Q: What does r²SCAN give for K2AgMgF6 (P4/mmm)?
A: The maximum local magnetic moment is 0.29 μ_B, the saturation magnetization is 0.00 T and the ferromagnetic stabilization energy relative to the lowest competing magnetic order is -18 meV per magnetic atom.